## triclinic Ti14Mg5Li3Si2O32 in P1
r2SCAN+U results
heat of formation: -3.07 eV per atom

## triclinic SnAl2In6ZnN10 in P1
DFT (r2SCAN) results
heat of formation: -0.36 eV per atom

## monoclinic SnPbGa15Sb15 in Cm
r2SCAN+rVV10 results
heat of formation: -0.16 eV per atom

## tetragonal WZr6GdO16 in I422
DFT (r2SCAN) results
heat of formation: -3.49 eV per atom

## trigonal NiCs2C2 in P-3m1
r2SCAN+rVV10 results
heat of formation: 0.07 eV per atom

## monoclinic Zn3Ni4Ge in C2/m
DFT (r2SCAN) results
heat of formation: -0.24 eV per atom

## monoclinic HfCu2K2Te4 in C2/m
DFT (r2SCAN) results
heat of formation: -0.84 eV per atom

## monoclinic Ta2ScO5N in P2_1/c
hybrid DFT (HSE06) results
heat of formation: -2.88 eV per atom